Calculated properties

PBEsol gives YVB4 in Pbam (r2SCAN structure, axes c < a < b) a vF (Fermi-surface average) of 2.82 ×10⁵ m/s. r²SCAN + SOC predicts that D024 Pd3Zr (DFT-r2SCAN optimised crystal structure) has a vF (Fermi-surface average) of 5.90 ×10⁵ m/s. r2SCAN predicts that Ir6Sn5B2 (iridium tin boride) in P-62m (DFT-r2SCAN optimised crystal structure) has a vF (Fermi-surface average) of 6.14 ×10⁵ m/s. LAK gives SrIn intermetallic in Fdd2 (r2SCAN-relaxed structure, c < a < b) (remark: its Fermi surface is small, so slight doping could change this greatly) a vF (Fermi-surface average) of 2.73 ×10⁵ m/s. LAK predicts that Sr2Pd2Al intermetallic in Fdd2 (r2SCAN-relaxed structure, c < a < b) has a vF (Fermi-surface average) of 3.61 ×10⁵ m/s. LAK predicts that Pt5CdP (platinum cadmium phosphide) in P4/mmm (DFT-r2SCAN optimised crystal structure) has a vF (Fermi-surface average) of 6.40 ×10⁵ m/s. r²SCAN + SOC gives BaPtSn3 in I4mm (r2SCAN structure) a vF (Fermi-surface average) of 7.47 ×10⁵ m/s. r2SCAN gives GaNb4S8 in F-43m (r2SCAN structure) a vF (Fermi-surface average) of 1.69 ×10⁵ m/s. r²SCAN + SOC predicts that TaH2 (tantalum dihydride) in Fm-3m (DFT-r2SCAN optimised crystal structure) has a vF (Fermi-surface average) of 5.99 ×10⁵ m/s. HSE06 gives 6H-CaAlSi in P63/mmc (r2SCAN structure) a vF (Fermi-surface average) of 6.86 ×10⁵ m/s. r2SCAN gives FeB-type hafnium monosilicide in Pnma (crystal structure from r²SCAN, cell edges b, c, a in order of increasing length) a vF (Fermi-surface average) of 5.70 ×10⁵ m/s. HSE06 gives La5Ru2 in C2/c (r2SCAN structure, axes b < c < a) a vF (Fermi-surface average) of 2.60 ×10⁵ m/s. r²SCAN + SOC predicts that SnNb3S6 (tin niobium sulfide) in P6322 (DFT-r2SCAN optimised crystal structure) has a vF (Fermi-surface average) of 3.82 ×10⁵ m/s. PBEsol gives Zr2Au in I4/mmm (r2SCAN structure) (remark: the lattice has imaginary phonons at 295 K in one or more functionals) a vF (Fermi-surface average) of 5.15 ×10⁵ m/s. LAK predicts that WBe12 intermetallic in I4/mmm (DFT-r2SCAN optimised crystal structure) has a vF (Fermi-surface average) of 8.45 ×10⁵ m/s. r²SCAN + SOC predicts that Ti2GeC MAX phase in P63/mmc (r2SCAN structure) has a vF (Fermi-surface average) of 5.54 ×10⁵ m/s. HSE06 predicts that RbHg2 in Imma (r2SCAN structure, axes a < b < c) has a vF (Fermi-surface average) of 6.79 ×10⁵ m/s. r²SCAN + SOC predicts that LiZnGe (lithium zinc germanide) in P-6m2 (DFT-r2SCAN optimised crystal structure) has a vF (Fermi-surface average) of 8.34 ×10⁵ m/s. LAK predicts that Li2CuAs (lithium copper arsenide) in P63/mmc (DFT-r2SCAN optimised crystal structure) has a vF (Fermi-surface average) of 5.31 ×10⁵ m/s. LAK gives ClHSc in R-3m (DFT-r2SCAN optimised crystal structure) (remark: without dispersion, so weakly bound layers or chains may lie too far apart) a vF (Fermi-surface average) of 2.54 ×10⁵ m/s. r2SCAN gives Li2PdGa intermetallic in F-43m (DFT-r2SCAN optimised crystal structure) a vF (Fermi-surface average) of 9.73 ×10⁵ m/s. r2SCAN gives CaPtSi (calcium platinum silicide) in P213 (DFT-r2SCAN optimised crystal structure) a vF (Fermi-surface average) of 6.24 ×10⁵ m/s. HSE06 predicts that Lu4Ni13C4 (lutetium nickel carbide) in Cmmm (r2SCAN-relaxed structure, c < a < b) has a vF (Fermi-surface average) of 3.17 ×10⁵ m/s. r2SCAN gives Zr5Ir3 intermetallic in P63/mcm (DFT-r2SCAN optimised crystal structure) a vF (Fermi-surface average) of 2.89 ×10⁵ m/s. PBEsol predicts that YZn12 in I4/mmm (r2SCAN structure) has a vF (Fermi-surface average) of 10.5 ×10⁵ m/s. LAK predicts that Hf2Be17 intermetallic in R-3m (DFT-r2SCAN optimised crystal structure) has a vF (Fermi-surface average) of 6.92 ×10⁵ m/s. r2SCAN predicts that BaIr2P2 in I4/mmm (r2SCAN structure) has a vF (Fermi-surface average) of 5.71 ×10⁵ m/s. r2SCAN gives Hf5Rh2In4 intermetallic in Pbam (r2SCAN-relaxed structure, c < a < b) a vF (Fermi-surface average) of 5.33 ×10⁵ m/s. r²SCAN + SOC gives sudburyite (palladium antimonide) (DFT-r2SCAN optimised crystal structure) a vF (Fermi-surface average) of 9.44 ×10⁵ m/s. LAK gives Lu3Ni2Ge3 (lutetium nickel germanide) in Cmcm (r2SCAN-relaxed structure, a < b < c) a vF (Fermi-surface average) of 4.66 ×10⁵ m/s. r²SCAN + SOC predicts that Ru9Zn7Sb8 in Fm-3m (r2SCAN structure) has a vF (Fermi-surface average) of 3.13 ×10⁵ m/s. r²SCAN + SOC predicts that BLaNNi in P4/nmm (DFT-r2SCAN optimised crystal structure) has a vF (Fermi-surface average) of 5.28 ×10⁵ m/s.